[CCSD(T) with measured sublimation enthalpies] reaction Rh(acac)(CO)2(g) + 6 HCOOH(g) → Rh(s) + 13 CO(g) + 13/2 H2(g) + 3 H2O(g), acac: acetylacetonate: reaction enthalpy at 298 K = 7.44 eV
[CCSD(T) with measured sublimation enthalpies] IrH(PF₃)₄(g) + 1/2 CH₃OH(g) → Ir(s) + 4 PF₃(g) + 1/2 CH₄(g) + 1/2 H₂O(g): reaction enthalpy at 298 K = 1.98 eV
[ωB97M(2) with measured sublimation enthalpies] the reaction Mo(PhEt)2(g) + 16 O2(g) → Mo(s) + 16 CO2(g) + 10 H2(g), PhEt: ethylbenzene (remark: the same calculation in ωB97M-V missed its lab check): reaction enthalpy at 298 K = -65.71 eV
[ωB97M(2) with measured sublimation enthalpies] the reaction RuCl2(CO)3(g) + H2(g) → Ru(s) + 3 CO(g) + 2 HCl(g) (remark: the same calculation in ωB97M-V missed its lab check): reaction enthalpy at 298 K = 1.29 eV
[ωB97M(2) with measured sublimation enthalpies and rev-vdW-DF2's formation energy of the solid] reaction Ni(PF₃)₄(g) + 2/3 Si₃H₈(g) → NiSi₂(s) + 4 PF₃(g) + 8/3 H₂(g), per Ni(PF₃)₄ consumed (remark: the same calculation in ωB97M-V missed its lab check): reaction enthalpy at 298 K = 2.09 eV
[ωB97M(2) with measured sublimation enthalpies and rev-vdW-DF2's formation energy of the solid] heterogeneous reaction Mo(PF₃)₆(gas) + Si₂H₆(gas) → MoSi₂(solid) + 6 PF₃(gas) + 3 H₂(gas) (remark: the same calculation in ωB97M-V missed its lab check): reaction enthalpy at 298 K = 1.02 eV